Calculations on an O atom (bonded to 1 In and 2 Ga; 1.79 Å from the defect) at an O vacancy holding one H (charge +1; as H on metal; the missing O was bonded to 1 In and 2 Ga; nearest metals Ga at 1.6 Å, In at 2.1 Å, Ga at 2.1 Å, In at 3.5 Å and Ga at 3.7 Å) in amorphous In-Ga oxide (In:Ga = 1:1) with DFT-r2SCAN (remark: such values missed their lab check; a learned potential made the glass) yield a quadrupole coupling C_Q of ¹⁷O of 5.75 MHz and a field-gradient asymmetry η of 0.20.
Calculations on an O atom (bonded to 2 In and 1 Ga; 3.53 Å from the defect) at an O vacancy holding two H (charge +2; as one H on metal and a hydroxyl; the missing O was bonded to 1 In and 2 Ga; nearest metals Ga at 1.8 Å, Ga at 2.0 Å, In at 2.6 Å, In at 3.3 Å and In at 3.3 Å) in amorphous In-Ga-O with In:Ga = 2:1 with LAK on r2SCAN geometries (remark: such values missed their lab check; a learned potential made the glass; includes a lasting rearrangement of the glass) yield a quadrupole coupling C_Q of ¹⁷O of 2.63 MHz.
Calculations on an O atom (bonded to 1 Ga and 3 Zn; to 1 Ga and 2 Zn without the defect; 3.70 Å from the defect) at an O vacancy holding one H (charge +1; as H on metal; the missing O was bonded to 1 Ga and 3 Zn; nearest metals Ga at 1.7 Å, Zn at 2.0 Å, Zn at 2.3 Å, Zn at 2.4 Å and Zn at 3.4 Å) in amorphous Ga-Zn-O with Ga:Zn = 1:5 with DFT-r2SCAN (remark: such values missed their lab check; a learned potential made the glass) yield a quadrupole coupling C_Q of ¹⁷O of -1.39 MHz and a field-gradient asymmetry η of 0.39.
Calculations on an O atom (bonded to 2 Ga and 1 Zn; 3.04 Å from the defect) at an O vacancy holding two H (charge +2; as one H on metal and a hydroxyl; the missing O was bonded to 2 Ga and 1 Zn; nearest metals Ga at 1.7 Å, Ga at 1.9 Å, Zn at 2.3 Å, Zn at 2.7 Å and Ga at 3.4 Å) in amorphous Ga-Zn-O with Ga:Zn = 1:1 with HSE06 on r2SCAN geometries (remark: such values missed their lab check; a learned potential made the glass; the sign means little, as η is near 1) yield a quadrupole coupling C_Q of ¹⁷O of -4.54 MHz.
Calculations on an O atom (bonded to 4 In at 2.11 to 2.27 Å) in amorphous In-Zn-O with In:Zn = 2:1 (quenched structure 6, no defects) with LAK on r2SCAN geometries (remark: such values missed their lab check; a learned potential made the glass) yield a quadrupole coupling C_Q of ¹⁷O of 0.75 MHz.
Calculations on an O atom (bonded to 1 In and 2 Ga; to 1 In, 2 Ga and 1 Zn without the defect; 2.59 Å from the defect) at an O vacancy holding two H (charge +2; as one H on metal and a hydroxyl; the missing O was bonded to 2 In, 1 Ga and 1 Zn; nearest metals Zn at 2.0 Å, In at 2.2 Å, In at 2.3 Å, Ga at 2.5 Å and In at 3.4 Å) in amorphous In-Ga-Zn oxide (In:Ga:Zn = 1:2:1) with DFT-r2SCAN (remark: such values missed their lab check; a learned potential made the glass) yield a quadrupole coupling C_Q of ¹⁷O of 4.69 MHz and a field-gradient asymmetry η of 0.45.
With HSE06 on r2SCAN geometries, we obtain for an O atom (bonded to 1 In and 2 Zn; 3.64 Å from the defect) at an O vacancy holding one H (charge +1; as H on metal; the missing O was bonded to 1 In and 2 Zn; nearest metals Zn at 1.7 Å, Zn at 1.9 Å, In at 2.2 Å, Zn at 3.3 Å and Zn at 3.5 Å) in amorphous In-Zn oxide (In:Zn = 1:1) (remark: such values missed their lab check; a learned potential made the glass) a quadrupole coupling C_Q of ¹⁷O of 4.93 MHz.
With HSE06 on r2SCAN geometries, we obtain for an O atom (bonded to 1 In, 1 Ga and 1 Zn; 2.59 Å from the defect) at an O vacancy (charge +2; the missing O was bonded to 2 In, 1 Ga and 1 Zn; nearest metals Zn at 2.3 Å, Ga at 2.3 Å, In at 2.4 Å, In at 2.4 Å and Zn at 3.7 Å) in amorphous InGaZnO₄ cooled from the melt at 3 K/ps (remark: such values missed their lab check; a learned potential made the glass) a quadrupole coupling C_Q of ¹⁷O of 5.37 MHz.
Calculations on an O atom (bonded to 2 Ga and 1 Zn; 3.13 Å from the defect) at interstitial H (charge -1; as a hydroxyl; nearest metals Ga at 2.3 Å, Zn at 2.5 Å, Ga at 2.7 Å, Zn at 2.8 Å and Ga at 2.9 Å) in amorphous Ga-Zn-O with Ga:Zn = 2:1 with DFT-r2SCAN (remark: such values missed their lab check; a learned potential made the glass; metals trap two of the electrons) yield a quadrupole coupling C_Q of ¹⁷O of 5.96 MHz and a field-gradient asymmetry η of 0.30.
Calculations on an O atom (bonded to 3 Ga; 2.72 Å from the defect) at an O vacancy holding one H (charge +1; as H on metal; the missing O was bonded to 3 Ga; nearest metals Ga at 1.6 Å, Ga at 1.9 Å, Ga at 3.0 Å, Ga at 3.2 Å and Ga at 3.6 Å) in amorphous Ga-Zn-O with Ga:Zn = 5:1 with HSE06 on r2SCAN geometries (remark: such values missed their lab check; a learned potential made the glass; includes a lasting rearrangement of the glass) yield a quadrupole coupling C_Q of ¹⁷O of 6.95 MHz.
Calculations on an O atom (bonded to 4 Ga at 1.84 to 2.10 Å) in non-crystalline Ga₂O₃ (quenched structure 6, no defects) with r2SCAN with semicore states (remark: such values missed their lab check; a learned potential made the glass) yield a quadrupole coupling C_Q of ¹⁷O of -2.92 MHz.
With LAK on r2SCAN geometries, we obtain for an O atom (bonded to 1 In, 1 Ga and 1 Zn; 2.84 Å from the defect) at an O vacancy holding one H (charge +1; as H on metal; the missing O was bonded to 3 Ga and 1 Zn; nearest metals Ga at 1.8 Å, Ga at 2.0 Å, Ga at 2.4 Å, Zn at 2.6 Å and Ga at 3.6 Å) in amorphous In-Ga-Zn oxide (In:Ga:Zn = 1:4:1) (remark: such values missed their lab check; a learned potential made the glass) a quadrupole coupling C_Q of ¹⁷O of 4.82 MHz.
Calculations on an O atom (bonded to 3 Ga; 2.81 Å from the defect) at interstitial H (charge -1; as H on metal; nearest metals Ga at 1.5 Å, In at 2.2 Å, Ga at 2.7 Å, Ga at 3.1 Å and Ga at 3.2 Å) in amorphous In-Ga-O with In:Ga = 1:5 with DFT-r2SCAN (remark: such values missed their lab check; a learned potential made the glass; usually not the lowest form at this charge) yield a quadrupole coupling C_Q of ¹⁷O of 3.78 MHz and a field-gradient asymmetry η of 0.72.
Calculations on an O atom (bonded to 2 Ga and 2 Zn at 1.90 to 2.05 Å) in amorphous Ga-Zn oxide (Ga:Zn = 1:2) (defect-free, quenched sample 6) with LAK on r2SCAN geometries (remark: such values missed their lab check; a learned potential made the glass) yield a quadrupole coupling C_Q of ¹⁷O of 2.64 MHz.
With HSE06 on r2SCAN geometries, we obtain for an O atom (neighbours Ga at 1.85 Å (which has 4 O), Zn at 1.93 Å (4 O), Zn at 1.98 Å (4 O); 2.48 Å from the defect) at an O vacancy holding one H (charge -1; as H on metal; the missing O was bonded to 2 In and 1 Ga; nearest metals In at 1.9 Å, Ga at 1.9 Å, In at 2.4 Å, Zn at 2.6 Å and Zn at 3.3 Å) in amorphous multicomponent oxide with In, Ga and Zn cations in a mole ratio of 2:1:3 (remark: such values missed their lab check; a learned potential made the glass; it may ionize in a larger cell; metals trap two of the electrons, and in HSE06 such forms are almost never as stable as charge +1) a quadrupole coupling C_Q of ¹⁷O of 4.93 MHz and a field-gradient asymmetry η of 0.75.
With r2SCAN with semicore states, we obtain for an O atom (bonded to 3 In at 2.04 to 2.13 Å) in amorphous multicomponent oxide with In, Ga and Zn cations in a mole ratio of 4:1:1 (quenched structure 7, no defects) (remark: such values missed their lab check; a learned potential made the glass) a quadrupole coupling C_Q of ¹⁷O of 4.99 MHz.
With DFT-r2SCAN, we obtain for an O atom (bonded to 2 In and 1 Zn; 3.63 Å from the defect) at an O vacancy holding two H (charge 0; as two H on metals; the missing O was bonded to 3 In; nearest metals In at 2.0 Å, In at 2.3 Å, In at 2.5 Å, Zn at 2.9 Å and In at 3.4 Å) in amorphous In-Zn-O with In:Zn = 5:1 (remark: such values missed their lab check; a learned potential made the glass) a quadrupole coupling C_Q of ¹⁷O of 3.54 MHz and a field-gradient asymmetry η of 0.11.
Calculations on an O atom (bonded to 2 In, 1 Ga and 1 Zn; 2.76 Å from the defect) at an O vacancy holding two H (charge +2; as one H on metal and a hydroxyl; the missing O was bonded to 1 In, 1 Ga and 1 Zn; nearest metals Ga at 1.7 Å, In at 2.3 Å, Zn at 2.4 Å, In at 3.3 Å and Zn at 3.4 Å) in amorphous multicomponent oxide with In, Ga and Zn cations in a mole ratio of 2:1:2 with LAK on r2SCAN geometries (remark: such values missed their lab check; a learned potential made the glass) yield a quadrupole coupling C_Q of ¹⁷O of 4.18 MHz.
With LAK on r2SCAN geometries, we obtain for an O atom (bonded to 2 In and 2 Ga at 1.93 to 2.32 Å) (the higher in coupling of 2 such) in amorphous In-Ga-O with In:Ga = 1:2 (quenched structure 4, no defects) (remark: such values missed their lab check; a learned potential made the glass) a quadrupole coupling C_Q of ¹⁷O of 2.31 MHz.
Calculations on an O atom (bonded to 2 In and 1 Ga; 3.38 Å from the defect) at interstitial H (charge -1; as H on metal; nearest metals Ga at 1.6 Å, In at 2.4 Å, In at 3.1 Å, In at 3.3 Å and Ga at 3.6 Å) in amorphous In-Ga-O with In:Ga = 3:1 with LAK on r2SCAN geometries (remark: such values missed their lab check; a learned potential made the glass; usually not the lowest form at this charge; includes a lasting rearrangement of the glass) yield a quadrupole coupling C_Q of ¹⁷O of 5.54 MHz.
Calculations on an O atom (bonded to 1 In and 2 Ga; 2.43 Å from the defect) at an O vacancy holding two H (charge +2; as one H on metal and a hydroxyl; the missing O was bonded to 1 In, 1 Ga and 1 Zn; nearest metals Zn at 1.9 Å, Ga at 1.9 Å, In at 2.3 Å, Ga at 3.3 Å and In at 3.7 Å) in amorphous multicomponent oxide with In, Ga and Zn cations in a mole ratio of 3:2:1 with DFT-r2SCAN (remark: such values missed their lab check; a learned potential made the glass) yield a quadrupole coupling C_Q of ¹⁷O of 5.76 MHz and a field-gradient asymmetry η of 0.68.
Calculations on an O atom (bonded to 2 In and 2 Zn at 2.00 to 2.21 Å) in amorphous multicomponent oxide with In, Ga and Zn cations in a mole ratio of 2:3:1 (quenched structure 5, no defects) with r2SCAN with semicore states (remark: such values missed their lab check; a learned potential made the glass) yield a quadrupole coupling C_Q of ¹⁷O of 2.05 MHz.
With HSE06 on r2SCAN geometries, we obtain for an O atom (bonded to 1 Ga and 2 Zn; 2.64 Å from the defect) at interstitial H (charge -1; as a hydroxyl; nearest metals Zn at 2.4 Å, Ga at 2.4 Å, Zn at 2.5 Å, Zn at 2.6 Å and Ga at 2.6 Å) in amorphous multicomponent oxide with In, Ga and Zn cations in a mole ratio of 1:3:6 (remark: such values missed their lab check; a learned potential made the glass; metals trap two of the electrons, and in HSE06 such forms are almost never as stable as charge +1; includes a lasting rearrangement of the glass; the sign means little, as η is near 1) a quadrupole coupling C_Q of ¹⁷O of -3.55 MHz.